With GGA-PBE, we obtain for GeZr2O6 [C2] a CBM effective mass of 0.70 m_e.
With PW91, we obtain for tetragonal ScInAlN₃ [I4mm, tetragonal] (remark: doubtful) a CBM effective mass of 0.32 m_e.